Calculated properties

PBEsol gives Ba4Sn2SO7 (space group C2/m) a CBM effective mass of 0.44 m_e. PBEsol gives ordered ZrPtSn0.25Ge0.25Si0.5 (space group Pm) (remark: doubtful) a CBM effective mass of 1.06 m_e. r2SCAN predicts that RbScS2 (space group P6_3/mmc) (constrained to the CsScS2 lattice) has a CBM effective mass of 0.76 m_e. TM gives NiO (space group R-3m) a CBM effective mass of 0.98 m_e. PBEsol gives BaSn2Te3 (space group P-3m1) a CBM effective mass of 0.22 m_e. r2SCAN gives BaSrLaTaO6 (space group Cm) (+1.5% uniaxial strain along [001]) a CBM effective mass of 0.92 m_e. PBEsol gives InAlPSb (space group P2221) a CBM effective mass of 0.08 m_e. r2SCAN gives Y3ScO6 (space group R3) (+1.6% [0001] uniaxial strain, lateral dimensions fixed) (remark: doubtful) a CBM effective mass of 1.76 m_e. PBEsol gives orthorhombic LaInO3 (space group Pnma) (+2.4% biaxial strain in the (001) plane, other dimensions held) a CBM effective mass of 0.46 m_e. r2SCAN predicts that Cd5OTe4 (space group I-4m2) has a CBM effective mass of 0.08 m_e. LDA+SOC gives As2SSe2 (space group C2/m) (under 1 GPa) a CBM effective mass of 0.13 m_e. MS1 predicts that Zn2SnSe4 (space group I-42m) has a CBM effective mass of 0.18 m_e. HSE06 predicts that Cs2ThI6 (space group Fm-3m) has a CBM effective mass of 0.98 m_e. HSE06 gives Mg3Hg3S4Se2 (space group P3m1) a CBM effective mass of 0.15 m_e. LDA gives TiGeO4 (space group Cmmm) (constrained to the ZrGeO4 lattice) a CBM effective mass of 0.42 m_e. r2SCAN predicts that TaNO (space group C2/m) (ε_biax = -1.6% in the (100) plane) (remark: doubtful) has a CBM effective mass of 0.66 m_e. rVV10 gives KTl2TaSe4 (space group I-42m) (constrained to the RbTl2TaSe4 lattice) a CBM effective mass of 1.00 m_e. TASK gives C6H6O7 (space group P2_12_12_1) (under 1 GPa) (remark: doubtful) a CBM effective mass of 7.04 m_e. vdW-DF-C09 predicts that MgZnSe2 (space group P3m1) (+4.5% uniaxial strain along [0001]) has a CBM effective mass of 0.13 m_e. PBEsol gives ordered Sc0.4In0.4Ga0.2N (space group R3m) a CBM effective mass of 0.45 m_e. r2SCAN gives Pb7Se3Te4 (space group R-3m) (remark: doubtful) a CBM effective mass of 0.15 m_e. LDA predicts that C6H4N2Se (space group P2_1/c) (under 3 GPa) (remark: doubtful) has a CBM effective mass of 2.46 m_e. SG4 predicts that cubic SrSnO3 (space group Pm-3m) (ε_biax = +1.5% in the (111) plane) has a CBM effective mass of 0.18 m_e. PBEsol gives Y2NiZnO6 (space group C2/m) a CBM effective mass of 1.66 m_e. r2SCAN+D3(BJ) gives CClAs (space group I4mm) (at 1.5 GPa) a CBM effective mass of 0.85 m_e. HSE06 predicts that Sn2ZrPbO6 (space group P4mm) (under 7.5 GPa) has a CBM effective mass of 0.32 m_e. r2SCAN predicts that KNaZn3O4 (space group Cm) (+2.25% biaxial (001) strain at constant perpendicular cell length) has a CBM effective mass of 0.28 m_e. rev-vdW-DF2 predicts that Se (space group C222_1) has a CBM effective mass of 0.91 m_e. HSE06 predicts that Ga4AlBAs6 (space group P3m1) has a CBM effective mass of 0.13 m_e. HSE06 gives MgV2O6 (space group P-31m) (remark: doubtful) a CBM effective mass of 3.70 m_e. EV93 predicts that VS2H (space group R3m) (remark: doubtful) has a CBM effective mass of 1.05 m_e. r2SCAN predicts that K3AuGe4 (space group Pmmn) has a CBM effective mass of 0.58 m_e.